PBEsol predicts that Y₂GaAlN₄ (Cm) has a volume per atom of 14.3 Å³/atom.
PBE+D3(BJ) gives ordered Ge₀.₅Si₀.₅C (P6̄m2) (+1.5% (0001) biaxial strain) a static dielectric constant ε0 of 15.8.